First-principles data

According to GGA-PBEsol, CdSnO3 in R32 (-0.8% biaxial strain in the (11-20) plane) has a strain component in the direction normal to (11-20) of 0.836 %. At the PBE0@PBE level, LuGaYN3 in Imm2 shows a calculated E_g of 2.9 eV.